Calculated properties

When the point defect Ni_i in Al2SbAs (space group P-4m2, tetragonal) (ordered alloy, chemical potentials referenced to the elemental phases) is calculated with r²SCAN+rVV10 with HSE06 band edges (remark: a lower state may be missing; not checked against measurements), the ΔHf (EF = E_VBM + Eg/2) is 1.19 eV and the defect charge state q (EF at midgap) is 0.00 e.
We ran PBEsol ΔSCF on r²SCAN+rVV10 geometries on a C atom (in a molecule with no bond to the surface; bonded to 3 H and C; one of 6 alike) of intact adsorbed Mo(NtBu)2(NMe2)2 on α-cristobalite SiO2 (101) with a trimethylsiloxy grafting density of 2.4 nm⁻² and a surface OH density of 2.4 nm⁻² (at a coverage of 0.61/nm²) (remark: its lab check passed, but had no case like this; one of several forms of this termination) and found that its C 1s core ionization energy (relative to the vacuum level of the surface with no adsorbate, calibrated using one experimental peak) is 289.28 eV.
When Zn2SnO4 (P4122), with 12.5% of Zn replaced by Ce (3.1 × 10^21 cm^-3) (uncharged dopants in a regular array, each next to 4 oxygen atoms, r2SCAN lattice as before doping, SOC ignored) is calculated with LAK on r²SCAN geometries (remark: the same calculation in HSE06 missed its lab check), the calculated doping-induced change in the separation of the host-like conduction and valence band edges is 0.197 eV.
We ran DD-r²SCAN on Bi on Si's site next to Te on Si's site in diamond cubic Si (space group Fd-3m) (net spin 0 μB at charge +1 and 1 μB at charge 0) (remark: it has rearranged away from the named sites; such values missed their lab check) and found that its relaxation energy in charge state +1, from the equilibrium geometry of charge state 0 is 0.04 eV, its Huang–Rhys factor on the q = +1 potential energy surface, starting from the q = 0 structure is 1.8, its ħω_eff, charge state q = +1, along the +1/0 configuration coordinate is 23 meV, its relaxation energy in charge state 0, from the equilibrium geometry of charge state +1 is 0.04 eV, its Huang–Rhys factor on the q = 0 potential energy surface, starting from the q = +1 structure is 1.6 and its ħω_eff, charge state q = 0, along the +1/0 configuration coordinate is 22 meV.
We ran B2GP-PLYP-D3(BJ)//ωB97X-D3(BJ) on gaseous Fe(acac)3 (name: tris(acetylacetonato)iron) (remark: not checked against measurements) and found that its vertical ionisation energy (VIE) is 8.18 eV, its vertical electron affinity is 1.53 eV and its negative-ion vertical detachment energy is 2.49 eV.
When C2H2 adsorbed on the Al/Cu-terminated (001) surface of η2-CuAl, indexed with b < c < a is calculated with rev-vdW-DF2, the change in zero-point vibrational energy (ZPVE) upon adsorption is 0.08 eV, the Bader net charge Q_ads is -1.40 e, the ΔΦ (after minus before adsorption) at one adsorbate per 1.23 nm² is 0.21 eV and the upper end of the adsorbate's harmonic vibrational spectrum is 2949 1/cm.
We ran PBEsol on r²SCAN+rVV10 geometries on a shorted capacitor of polar (Pca21) Hf0.5Zr0.5O2 (001) between Ta-ended TaN(111) electrodes (8 cation planes thick, ordered alloy, rock-salt TaN strained to fit the film, abrupt single-domain model, polarization counted from cubic fluorite, with 1/2 F added for each outermost cation at its top interface, polarized away from the top interface) (remark: not checked against measurements; an electrode reconstructed) and found that its internal electric field along the film normal (positive along the polarization) is 2.4 MV/cm.
When thermal ALD of TaN on N-terminated ε-TaN(10-11) from TaI5, then H2, then NH3 (doses: 10 Pa for 2 s then 100 Pa for 10 s then 100 Pa for 10 s, with 5 s purges) is calculated with a mean-field microkinetic model on rev-vdW-DF2 (worse than guessing on published processes) (remark: this model missed its lab check; the model lacks some of a nitride's states, so a lack of growth may be false; rests on which adsorbates are assumed to crowd each other; by-products leave only because the model's crowding weakens their binding; a dose's limit may be the assumed depth at some temperatures), the ALD window upper limit (scan range 50–400 °C) is 400 °C.
We ran HISS on a Si dangling bond (backed by two N and one O) near the interface of SiO2 on Si3N4 (0.7 Å into the amorphous Si3N4 from interface 2, total charge +1, reaction: Si-H → bare Si + H on a nearby anion) (remark: one path at one site in one model; not checked against measurements) and found that its energy of the transition state relative to the neutral passivated site alone and a hole at the valence edge of amorphous Si3N4 is 1.46 eV and its energy of the final state relative to the neutral passivated site alone and a hole at the valence edge of amorphous Si3N4 is -1.13 eV.
We ran binary-encounter-Bethe (BEB) theory on G0W0 levels//ωB97X-D3(BJ) on gaseous IrCp(NCMe) (name: (acetonitrile)(cyclopentadienyl)iridium) (remark: not checked against measurements) and found that its total electron-impact ionization cross section at the peak is 26.6 Å² and its electron energy E_max at peak ionization cross section is 72 eV.
We ran r2SCAN meta-GGA on a Zn atom (bonded to 4 O; 3.48 Å from the defect) at an O vacancy (charge +2; the missing O was bonded to 2 Ga and 2 Zn; nearest metals Zn at 2.1 Å, Ga at 2.2 Å, Ga at 2.5 Å, Zn at 2.6 Å and Zn at 3.1 Å) in amorphous Ga-Zn oxide (Ga:Zn = 1:2) (remark: not checked against measurements; a learned potential made the glass; includes a lasting rearrangement of the glass; without the cell's charged background, about 0.2 eV higher per unit of positive charge; with the core hole its sign may differ) and found that its ΔEB(Zn 1s, initial state) with respect to the pristine-film Zn average is 0.52 eV and its initial-state Zn 1s core-level binding energy shift relative to the same atom in the defect-free structure is -0.02 eV.
When randomly placed Ca atoms on Si sites in CaSi (space group Cmcm) (6.2 per 100 lattice sites, or 12% of the Si sites) is calculated with GGA-PBEsol (remark: many defects may have changed form on relaxing), the root mean square deviation (RMSD) of atomic positions from the lattice sites is 0.33 angstrom and the maximum principal strain relative to the perfect crystal at equal volume, in any cell, ±2 percentage points is 2.9 %.
When In on Sn's site next to N on O's site in alpha-SnO (space group P4/nmm) (charge -1, Cs symmetry, local vibrational mode: the highest of 2) is calculated with HSE06 at r²SCAN's lattice (remark: its lab check passed, but had no case like this), the ν_harm is 580 1/cm.
When Pd on B's site in Al7BN8 (space group Cm) (an ordered alloy) is calculated with r2SCAN meta-GGA, the minimum Pd–N interatomic distance in charge state -3 is 2.29 angstrom and the palladium displacement from the lattice site in the -3 charge state is 0.29 angstrom.
We ran LAK on r²SCAN geometries on a Ga atom (neighbours O at 1.84, 1.85, 1.87 and 1.89 Å; nearest metal Ga at 3.17 Å; 3.3 Å from the defect) at interstitial H (charge +1; as a hydroxyl; nearest metals Ga at 2.4 Å, Ga at 2.5 Å, Ga at 2.6 Å, Ga at 2.8 Å and Ga at 3.1 Å) in amorphous In-Ga oxide (In:Ga = 1:5) (remark: such values missed their lab check; a learned potential made the glass; includes a lasting rearrangement of the glass) and found that its ⁷¹Ga C_Q is 3.4 MHz and its electric field gradient asymmetry parameter is 0.77.
When chromium impurity atoms dissolved in Al2Au (space group Fm-3m, cubic) (chemical potentials bounded by the elemental phases or spontaneous vacancy formation, competing compounds not considered) is calculated with PBEsol on r²SCAN geometries (remark: the same calculation in r2SCAN missed its lab check), the Q (V_Al mechanism, equilibrium, Au-rich, from the most stable site) is 2.19 eV and the equilibrium activation energy Q for diffusion via Al vacancies in the Al-rich limit, measured from its lowest-energy site is 2.87 eV.